Simulation summary

At the r2SCAN+U fit to orders, Monte Carlo level, Ba4La2Fe3GaO12F2 (Pmma) (transition: Néel) shows a Néel temperature T_N from a fit to the energies of magnetic orderings of 269 K.
At the r2SCAN+U fit to orders, Monte Carlo level, rhombohedral bismuth ferrite (R3c, #161) (transition: Néel) shows a Néel temperature T_N from a fit to the energies of magnetic orderings of 544 K. In experiments on it, the Néel temperature is 370 °C, or 643 K (rhombohedrally distorted perovskite).